transition-state theory on RPBE//r2SCAN+rVV10 predicts that the reaction H* + H* → H2(g) (recombinative desorption) at the two atoms of one dimer (Si-H and Si-H) on otherwise pristine Si(001)-2×1 surface except for one P atom located just underneath the site (periodic surface cell, 2.36 nm²) (remark: r2SCAN+rVV10 missed its lab check on barriers) has a log10 k (k in s⁻¹) at 400 °C of -4.5, a log10 k (k in s⁻¹) at 600 °C of -0.3, a log10 k (k in s⁻¹) at 800 °C of 2.3 and a log10 k (k in s⁻¹) at 1000 °C of 4.1.

DFT-HSE06 predicts that Er on Ti's site in rutile TiO2 [P42/mnm] (with the pure elements as reservoirs) (remark: a hybrid suits this metal reservoir poorly; the guest's 4f shell is frozen; not checked against measurements) has a midgap formation energy of 0.94 eV, a defect charge state q (EF at midgap) of -1 e, a formation energy at the VBM for charge state +1 of 1.36 eV and a formation energy at the VBM for charge state -1 of 2.64 eV.

r2SCAN+rVV10 predicts that bis(ethylbenzene)molybdenum adsorbed on a full inhibitor layer of trimethoxy(propyl)silane (bound by Si(nPr)(OMe)3 → SiC5H13O2* + CH2O* + ½ H2; 2.0 per nm²) on bare Mo(110) (1.54 nm² cell) has a minimum molecule–inhibitor H–H distance of 2.14 angstrom, a Δz of the precursor's Mo from the undisturbed layer's top heavy atom, positive above it of 1.7 angstrom and a net QTAIM (Bader) charge of the adsorbed species of 0.04 e.

ωB97M-V//ωB97X-D3(BJ) predicts that the gas-phase dissociation HfF4(PMe3)⁺ → HfF3(PMe3)⁺ + F (remark: not checked against measurements) has an E_diss at 0 K of 3.75 eV.

harmonic transition-state theory on r2SCAN+rVV10//rev-vdW-DF2 predicts that the breakup of surface-bound SiF₂N(CH₃)₂ into surface-bound SiFN(CH₃)₂ and F fragments on (021)-oriented, Si-terminated C49 TiSi₂ (crystal axes chosen so that a < c < b) (remark: the same calculation in rev-vdW-DF2 missed its lab check on barriers) has a log10 of the forward rate coefficient in s⁻¹ at 200 °C of 6.8, a log10 of the forward rate coefficient in s⁻¹ at 300 °C of 7.9, a log10 of the forward rate coefficient in s⁻¹ at 400 °C of 8.7 and a log₁₀(k_−1/s⁻¹), reverse step, per site with θ = 1 for each reacting adsorbate, T = 300 °C of 7.8.

RPBE//r2SCAN+rVV10 gives the reaction AlI2* + F* → Al vacancy + AlFI2(g) at a top Al atom (originally bonded to 5 F) on α-AlF₃(01-12), five-coordinated site (1.92 nm^2 surface supercell) (remark: not checked against measurements; a state may be metastable) an E_des(etch product) of 1.04 eV.

DFT-HSE06 gives the H interstitial (Hᵢ) in diamond (C) (charge 0, spin 1/2, about D3d symmetry, nucleus: C with 4 C at 1.54 to 1.56 Å, 2.53 Å from the atom with the most spin, mean of 12 alike) an A_iso(¹³C) of 5.88 MHz, an anisotropic ¹³C HFC A_aniso (A∥ = A_iso + 2A_aniso) of 0.81 MHz, a site spin magnetisation (Voronoi-cell integration) of 0.005 electrons, a s-orbital spin population in the atom's PAW sphere of 0.001 electrons and a p-orbital spin population in the atom's PAW sphere of 0.002 electrons.

r2SCAN+rVV10 predicts that a slab model of the monoclinic ZrO₂ (010) surface (P21/c, free-standing, 6 cation layers) (1 O adsorbed as peroxide per 27 Å² cell on each surface) (remark: not checked against measurements) has a mean effective coordination number CN_eff for cation plane 1 from the top surface and its counterpart from the bottom surface of 6.6, a mean effective coordination number CN_eff for cation plane 2 from the top surface and its counterpart from the bottom surface of 6.6 and a mean effective coordination number CN_eff for cation plane 3 from the top surface and its counterpart from the bottom surface of 6.6.

DFT-r2SCAN gives In [I4/mmm, #139] (body-centred tetragonal structure, in tension along [110], other stresses relaxed) (remark: in r2SCAN the structure is unstable, or nearly so, even before it's strained; past the peak, where the crystal may have given way) a ΔV/V0 at 2.8% tensile strain of 0.1 %.

r2SCAN ΔSCF on r2SCAN+rVV10 geometries predicts that a surface O atom (bonded to 3 Al; accepting an H bond from O; 2.9 Å below the adsorbate-free surface's top heavy atom) beside intact adsorbed Al(NMe2)3 on amorphous Al₂O₃ surface with OH at an areal density of 7.2 nm⁻² (adsorption density 0.90 nm⁻²) (remark: its lab check passed, but had no case like this; one small patch, and a learned potential made the glass; the surface is metastable, as it has a lower form; at best metastable, as a reacted form is lower; a bond of the surface opens) has an O 1s BE (vs. E_vac of the adsorbate-free surface, one-point calibration to experiment) of 536.18 eV, an O 1s chemical shift referenced to the substrate's own O 1s line of 0.14 eV, an O 1s initial-state shift vs. the substrate line of 0.13 eV and a final-state relaxation term in BE(O 1s) − BE(substrate O 1s) of 0.01 eV.

DD-PBE0 on HSE06 geometries predicts that As on Si's site next to a vacancy of Si in diamond cubic Si [Fd-3m] (charge 0, spin 1/2, about Cs symmetry, nucleus: Si with 4 Si at 2.36 Å, 5.91 Å from the atom with the most spin) has a site spin magnetisation (Voronoi-cell integration) of 0.016 electrons.

r2SCAN+rVV10 gives Hf₀.₅Zr₀.₅O₂:Ca (Pca2₁, 3.12% cation-site substitution, 1.56% of O sites vacant for charge balance) ((111) film, εxx = εyy = 0%, single SQS cell (Zr₁₆Hf₁₅CaO₆₃)) a CN_eff(O) of 3.4 and an average bond distance of O to its bonded neighbors of 2.137 angstrom.

RPBE//rev-vdW-DF2 gives splitting of CHC(C)O* into CCO* and CH* on the (211) face of rhodium with preadsorbed oxygen at 16.9 × 10¹⁴ cm⁻² (cell cross-section 1.07 nm^2) (remark: the surface itself rearranges; an adsorbed state may be short-lived; the layer rearranges into a lower form than its reference; the layer has a lower arrangement that the search missed; the layer rearranges into a higher form than its reference, and a lower one may exist; may include a further rebuilding of the surface; the layer is metastable) a reverse activation barrier from the separately adsorbed products of 1.62 eV.

r2SCAN+rVV10 gives magnesium-doped wurtzite ZnO (33.3% of cation sites) ((0001) film, εxx = εyy = +3%, single SQS cell (Zn₃₂Mg₁₆O₄₈)) (remark: not checked against measurements) a c-axis longitudinal speed of sound under open-circuit conditions of 6.08 km s⁻¹.

r2SCAN+rVV10 gives monoclinic (P21/c) ZrO2 with Al on 6.25% of the cation sites and compensating vacancies on 1.56% of the O sites (clamped to the polar phase's (111) plane at +3% biaxial strain, in its own lowest orientation, one quasi-random Zr30Al2O63 cell) an average transverse effective charge Z*T of Al of 3.35 e, an average transverse effective charge Z*T of Zr of 5.27 e and an average transverse effective charge Z*T of O of -2.61 e.

DFT (LDA) gives BaSnO₃ perovskite ((001) film at +3% biaxial strain, space group Fmmm, pseudocubic axes a ≤ b) (remark: the same calculation in r2SCAN+rVV10 missed its lab check; its symmetry isn't settled; the gap is narrow, which makes responses unsure; r2SCAN+rVV10 missed a lab check of how strain shifts anatase's soft mode) a soft-mode dielectric strength normalised to the sum over all polar phonons (E ∥ a) of 0.34, a ratio of the soft-mode dielectric strength to the ionic permittivity along b of 0.37 and a fractional soft-mode contribution to ε_ion along c of 0.44.

DFT-HSE06 predicts that diffusion of the C_O-Va_O complex in baddeleyite-type HfO₂ (path: the lowest for long-range travel along one line, charge 0) (remark: not checked against measurements) has a lowest principal value of the migration dipole tensor, P_saddle − ⟨P_ground⟩ with the ground state averaged over its orientations (positive when it dilates the lattice) of -13.2 eV, a second-largest eigenvalue of the migration dipole tensor P_sad − ⟨Pgs⟩, ground state averaged over its orientations, positive sign for dilation of 14.2 eV and a maximum eigenvalue of the elastic dipole difference P_saddle − ⟨Pgs⟩, with ⟨ ⟩ the average over orientations (positive = expansive) of 19.9 eV.

HISS predicts that an interstitial N₂ molecule in 3:2:1 amorphous In-Ga-Zn oxide (ratio In:Ga:Zn) (at a void-edge site hosting molecular N₂ at q = 0, neither N coordinated to a metal, EF = EC, N₂ gas reference) (remark: a learned potential made the glass; not checked against measurements; without dispersion; one site in one model) has a defect formation energy, q = 0 of 1.19 eV.

DFT-HSE06 predicts that an O atom (bonded to 2 Si at 1.55 to 1.67 Å with an angle of 151°; 1.5 Å from the defect's centre; 5.7 Å into the amorphous SiO2 from the interface) at a Si dangling bond (backed by three O) (charge +1; 5.7 Å into the amorphous SiO2 from the interface) in a stack of nitrogen-containing SiO₂ on the (110) surface of silicon (remark: one small model of the interface) has an O IAO charge (ground state) of -0.88 e.

DFT-r2SCAN gives Li and P co-doped wurtzite GaN (4.17% and 4.17% of cation sites, respectively) (fully relaxed, single Ga₄₄Li₂P₂N₄₈ SQS, single domain) (remark: the same calculation in r2SCAN+rVV10 missed its lab check) a piezoelectric modulus d33 of 2.5 pm/V, a piezoelectric modulus d31 of -1.3 pm/V, a piezoelectric modulus d15 of -2.8 pm/V and an effective piezoelectric coefficient d33,f of a clamped film along c of 1.85 pm/V.

B3LYP-D4/C-PCM gives the fifth intermediate in the aqueous cleavage of the Si-N bond of Si(NH2)2F-NH2 (a cluster model of silicon nitride) by acid hydrolysis with H3O⁺ (3 further explicit waters, etchant at 1 mol/L, associative path; at this point: adduct) a Si-N bond distance (bond to the leaving group) of 1.955 angstrom.

r2SCAN+rVV10 gives a surface N atom (bonded to 2 Si, and to Mg of the adsorbate; 1.5 Å below the adsorbate-free surface's top heavy atom) beside the adsorbed product of the step N-H* + MgCp2 → N-Mg(C5H5)* + CpH on β-Si₃N₄(0001) (6.0 NH₂/nm², 6.0 NH/nm²) (adsorption density 0.67 nm⁻²) (remark: the product may have lower forms) a shortest N–Si bond of 1.66 angstrom, a max. N-Si bond distance of 1.67 angstrom and a nitrogen–magnesium bond distance to the adsorbate of 2.00 angstrom.

DFT-PBEsol predicts that the band of the rock of CH3 bonded to Si (mixed with the antisymmetric Si-C stretch of CH3 bonded to Si; the 3rd highest in wavenumber of 3 such; 2 modes per cell) at the reacting site after the step O-H* + SiMe3(NMe2) → O-SiMe3* + HNMe2 on OH-terminated wurtzite ZnO(0001) (5.6 bridging OH nm⁻²) (supercell cross-section 1.1 nm²) (remark: such values missed their lab check in r2SCAN+rVV10; the slab has an unscreened polarization field; the product may have lower forms) has an intensity-weighted centroid of the harmonic frequencies of 634 cm-1.

DFT-r2SCAN predicts that β-Ga2O3 (C2/m) with Se on 2.78% of the O sites (1.6×10²¹ cm⁻³) (periodic array of neutral dopants, site beside 3 Ga (1 of them tetrahedral), at the undoped r2SCAN lattice, no spin-orbit coupling) (remark: not checked against measurements) has a theoretical mean energy of the second-lowest impurity band in the gap (above the valence band edge) of 0.80 eV, a theoretical bottom of the second-lowest impurity band in the gap (above the valence band edge) of 0.63 eV, a theoretical top of the second-lowest impurity band in the gap (above the valence band edge) of 0.91 eV, a filling of the second-lowest impurity band in the gap of 100 %, a share on Se of the second-lowest impurity band in the gap of 36 % and a share on Se's neighbors of the second-lowest impurity band in the gap of 8 %.